{"formula": "monoclinic ZrO2(-111) hydroxylated to 4.5 bridged OH groups/nm²", "case": "F atom (bonded to Hf, and to Zr of the surface; one of 2 alike) of intact adsorbed HfF4, adsorbate coverage of 0.75 per nm²", "xc": "PBEsol ΔSCF on r²SCAN+rVV10 geometries", "remark": "not checked against measurements; a bond of the surface opens", "core-level F 1s binding-energy shift (relative to F bonded to Hf in gaseous HfF4) [eV]": -2.47}
{"formula": "aminated m-HfO2(001) with 3.8 bridging NH2/nm² and 3.8 bridging OH/nm²", "case": "F atom (bonded to B, and to Hf of the surface) of intact adsorbed BF3, adsorbate coverage of 0.95 per nm²", "xc": "HSE06 ΔSCF on r²SCAN+rVV10 geometries", "remark": "not checked against measurements; the surface is metastable, as it has a lower form", "core-level F 1s binding-energy shift (relative to F bonded to B in gaseous BF3) [eV]": -4.42}
{"formula": "gaseous aluminium trifluoride (AlF3)", "case": "F atom (bonded to Al; one of 3 alike), isolated molecule", "xc": "all-electron r²SCAN ΔSCF on r²SCAN+rVV10 geometries", "remark": "its lab check passed, but lacked some of these elements", "core-level F 1s binding-energy shift (relative to F bonded to H in gaseous HF) [eV]": -1.18}
{"formula": "Si(111), with one Cl on each top Si atom", "case": "F atom (bonded to Si of the surface; F-surface Si 1.64 Å) of reacted XeF2 (split into Xe (with no bond to the surface) and 2 × F (on Si)), coverage 0.87 per nm²", "xc": "PBEsol ΔSCF on r²SCAN+rVV10 geometries", "remark": "not checked against measurements; other products may be lower", "core-level F 1s binding-energy shift (relative to F bonded to Xe in gaseous XeF2) [eV]": -0.04}
{"formula": "clean InP(110)", "case": "F atom (bonded to P of the surface) of reacted SF6 (split into F3S (with no bond to the surface), 2 × F (on In) and F (on P)), adsorbate coverage of 0.68 per nm²", "xc": "HSE06 ΔSCF on r²SCAN+rVV10 geometries", "remark": "not checked against measurements; other products may be lower", "core-level F 1s binding-energy shift (relative to F bonded to S in gaseous SF6) [eV]": -4.17}
{"formula": "bare Ir(111)", "case": "F atom (bonded to Ta; 4.4 Å above the adsorbate-free surface's top heavy atom) of intact adsorbed TaF5, coverage 0.98 per nm²", "xc": "r²SCAN ΔSCF on r²SCAN+rVV10 geometries", "remark": "not checked against measurements; a charge-transfer final state, so the main line may lie higher", "core-level F 1s binding-energy shift (relative to F bonded to Ta in gaseous TaF5, a mean over 5 such atoms, after adding the adsorbate-free surface's work function) [eV]": -3.42, "final-state (screening) part of the F 1s shift (relative to F bonded to Ta in gaseous TaF5, a mean over 5 such atoms, after adding the adsorbate-free surface's work function) [eV]": -2.47}
{"formula": "bare Ta(110)", "case": "F atom (bonded to 3 Ta of the surface; one of 2 alike) of reacted WF6 (split into F4W (on Ta) and 2 × F (on Ta)), coverage 0.81 per nm²", "xc": "PBEsol ΔSCF on r²SCAN+rVV10 geometries", "remark": "not checked against measurements; other products may be lower", "core-level F 1s binding-energy shift (relative to F bonded to W in gaseous WF6, after adding the adsorbate-free surface's work function) [eV]": -2.98}
{"formula": "zircon-type ZrSiO4", "case": "F atom occupying an O lattice site adjacent to a La atom occupying a Zr lattice site, charge 0, atom: F with 1 Si at 1.65 Å, 1 La at 2.41 Å and 1 Zr at 2.46 Å, part of the defect", "xc": "PBEsol ΔSCF on r²SCAN geometries", "remark": "such values missed their lab check, which had only other elements", "core-level F 1s binding-energy shift (relative to F on O's site at charge +1) [eV]": -0.31}
{"formula": "Si0.5Ge0.5(100)-(2×1) slab whose dimer atoms each carry one H", "case": "F atom (in C4F6; bonded to C; F-C 1.37 Å; one of 3 alike) of reacted hexafluorobutadiene (inserted into a surface Ge-Si bond), adsorbate coverage of 0.82 per nm²", "xc": "HSE06 ΔSCF on r²SCAN+rVV10 geometries", "remark": "not checked against measurements; one random arrangement of the alloy; other products may be lower", "core-level F 1s binding-energy shift (relative to F bonded to C in gaseous C4F6, F-C 1.31 Å) [eV]": -3.50}
{"formula": "clean (100) surface of germanium with p(2×2) ordering of buckled dimers", "case": "F atom (bonded to Ge of the surface; one of 2 alike) of the adsorbed product of the step WF5* → WF4* + F* (earlier: WF6 dissociates at its bond to F), adsorbate coverage of 0.78 per nm²", "xc": "r²SCAN ΔSCF on r²SCAN+rVV10 geometries", "remark": "not checked against measurements; the product may have lower forms; less sure, as electrons probably drifted into a level that the hole pulls down", "core-level F 1s binding-energy shift (relative to F bonded to W in gaseous WF6) [eV]": -4.87, "final-state (screening) part of the F 1s shift (relative to F bonded to W in gaseous WF6) [eV]": -2.04}
{"formula": "GaN(0001), with OH on three in four of the top Ga atoms and H2O on the rest", "case": "F atom (in F6Mo; bonded to Mo, and to Ga of the surface; one of 2 alike) of reacted MoF6 (turned into F6MoO (with O from the slab, on Ga)), coverage 0.95 per nm²", "xc": "PBEsol ΔSCF on r²SCAN+rVV10 geometries", "remark": "not checked against measurements; the slab has an unscreened polarization field; the surface is metastable, as it has a lower form; other products may be lower", "core-level F 1s binding-energy shift (relative to F bonded to Mo in gaseous MoF6) [eV]": -3.22}
{"formula": "β-Si3N4(0001) with 6.0 OH and 6.0 NH per nm²", "case": "F atom (bonded to Mo; one of 5 alike) of intact adsorbed MoF6, coverage 0.67 per nm²", "xc": "HSE06 ΔSCF on r²SCAN+rVV10 geometries", "remark": "not checked against measurements; the surface is metastable, as it has a lower form; a bond of the surface opens; less sure, as electrons probably drifted into a level that the hole pulls down", "core-level F 1s binding-energy shift (relative to F bonded to Mo in gaseous MoF6) [eV]": -3.02}
{"formula": "adsorbate-free Al (111) facet", "case": "F atom (bonded to C; one of 2 alike) of intact adsorbed CF2, adsorbate coverage of 0.91 per nm²", "xc": "RPBE ΔSCF on r²SCAN+rVV10 geometries", "remark": "not checked against measurements; at best metastable, as a reacted form is lower", "core-level F 1s binding-energy shift (relative to F bonded to C in gaseous CF2, after adding the adsorbate-free surface's work function) [eV]": -5.75}
{"formula": "SiO2(101) (α-cristobalite, 4.9 Si–CH3 nm⁻²)", "case": "F atom (in C4F6; bonded to C; F-C 1.37 Å; one of 3 alike) of reacted hexafluorobutadiene (turned into C5H3F6 (with CH3 from the slab, on Si)), adsorbate coverage of 0.61 per nm²", "xc": "PBEsol ΔSCF on r²SCAN+rVV10 geometries", "remark": "not checked against measurements; other products may be lower", "core-level F 1s binding-energy shift (relative to F bonded to C in gaseous C4F6, a mean over 6 such atoms) [eV]": -2.39}
{"formula": "distorted cubic TaN(100) without adsorbates", "case": "F atom (in CF2; bonded to C; one of 2 alike) of reacted CF3 (split into CF2 (on Ta) and F (on Ta)), adsorbate coverage of 0.65 per nm²", "xc": "PBEsol ΔSCF on r²SCAN+rVV10 geometries", "remark": "not checked against measurements; the thin slab distorts; the surface is metastable, as it has a lower form; the slab is probably too thin, so it may be 0.4 eV off; other products may be lower", "core-level F 1s binding-energy shift (relative to F bonded to H in gaseous HF, after adding the adsorbate-free surface's work function) [eV]": -5.40}
{"formula": "clean CoSi2(111) with the surface stacking sequence Si/Co/Si", "case": "F atom (bonded to C; F-C 1.37 Å; one of 4 alike) of intact adsorbed hexafluorobutadiene, adsorbate coverage of 0.91 per nm²", "xc": "PBEsol ΔSCF on r²SCAN+rVV10 geometries", "remark": "not checked against measurements; at best metastable, as a reacted form is lower", "core-level F 1s binding-energy shift (relative to F bonded to C in gaseous C4F6, F-C 1.31 Å, after adding the adsorbate-free surface's work function) [eV]": -3.62}
{"formula": "adsorbate-free Pt (111) facet", "case": "F atom (bonded to Pt of the surface; one of 2 alike) of reacted F2 (split into 2 × F (on Pt)), adsorbate coverage of 0.94 per nm²", "xc": "RPBE ΔSCF on r²SCAN+rVV10 geometries", "remark": "not checked against measurements; other products may be lower", "core-level F 1s binding-energy shift (relative to F bonded to F in gaseous F2, after adding the adsorbate-free surface's work function) [eV]": -9.76}
{"formula": "AlN(0001) with its top Al layer fully capped by NH2 and NH3 in a 3:1 ratio", "case": "F atom (in HF; bonded to H; accepting 2 H bonds from N, donating an H bond to N) of reacted ClF3 (split into ClF2 (with no bond to the surface) and F (on H)), adsorbate coverage of 1.00 per nm²", "xc": "HSE06 ΔSCF on r²SCAN+rVV10 geometries", "remark": "not checked against measurements; the slab has an unscreened polarization field; other products may be lower", "core-level F 1s binding-energy shift (relative to F bonded to Cl in gaseous ClF3, a mean over 3 such atoms) [eV]": -5.77}
{"formula": "amorphous Si2N2O slab with 1.7 NH2/nm², 3.4 OH/nm² and 3.4 NH/nm² on its surface", "case": "F atom (bonded to Hf; accepting an H bond from O; one of 2 alike) of intact adsorbed HfF4, adsorbate coverage of 0.85 per nm²", "xc": "HSE06 ΔSCF on r²SCAN+rVV10 geometries", "remark": "not checked against measurements; one small patch, and a learned potential made the glass; the surface is metastable, as it has a lower form", "core-level F 1s binding-energy shift (relative to F bonded to Hf in gaseous HfF4) [eV]": -2.82}
{"formula": "4H-SiC", "sg": "P63mc", "case": "Al on Si's site next to interstitial F, 4H polytype, charge 0, on the Si site with 4 C at 1.88 to 1.89 Å, atom: F with 1 C at 1.46 Å and 1 Al at 1.72 Å, part of the defect", "xc": "HSE06 ΔSCF on r²SCAN geometries", "remark": "such values missed their lab check, which had only other elements", "core-level F 1s binding-energy shift (relative to F on C's site at charge +1) [eV]": -0.41}
{"formula": "clean (010) surface of β-Ga2O3", "case": "F atom (in C5HF6O2; bonded to C; F-C 1.35 Å; one of 3 alike) of reacted hexafluoroacetylacetone (enol) (split into C5HF6O2 (on Ga and O) and H (on O)), adsorbate coverage of 0.73 per nm²", "xc": "PBEsol ΔSCF on r²SCAN+rVV10 geometries", "remark": "not checked against measurements; the surface is metastable, as it has a lower form; other products may be lower", "core-level F 1s binding-energy shift (relative to F bonded to C in gaseous Hhfac, F-C 1.35 Å) [eV]": -1.11}
{"formula": "bromellite (BeO)", "case": "F atom occupying an O lattice site, charge -1, atom: F with 3 Be at 1.49 to 1.77 Å, part of the defect", "xc": "HSE06 ΔSCF on r²SCAN geometries", "remark": "such values missed their lab check, which had only other elements", "core-level F 1s binding-energy shift (relative to F on O's site at charge +1) [eV]": -3.35}
{"formula": "NH/TiN(111) (1 ML, bulk-continuation N sites)", "case": "F atom (in F5W; bonded to W) of the adsorbed product of the step N-H* + WF6 → N-WF5* + HF, adsorbate coverage of 1.08 per nm²", "xc": "RPBE ΔSCF on r²SCAN+rVV10 geometries", "remark": "not checked against measurements; an idealized termination; the product may have lower forms; a charge-transfer final state, so the main line may lie higher", "core-level F 1s binding-energy shift (relative to F bonded to W in gaseous WF6, after adding the adsorbate-free surface's work function) [eV]": -7.09}
{"formula": "bare a-Al2O3", "case": "F atom (bonded to W, and to Al of the surface; one of 2 alike) of intact adsorbed WF6, adsorbate coverage of 0.90 per nm²", "xc": "r²SCAN ΔSCF on r²SCAN+rVV10 geometries", "remark": "not checked against measurements; one small patch, and a learned potential made the glass; partly dissociated, with a bond stretched by over 18%; at best metastable, as a reacted form is lower", "core-level F 1s binding-energy shift (relative to F bonded to W in gaseous WF6) [eV]": -1.08, "initial-state part of the F 1s shift (relative to F bonded to W in gaseous WF6) [eV]": -0.76, "final-state (screening) part of the F 1s shift (relative to F bonded to W in gaseous WF6) [eV]": -0.32}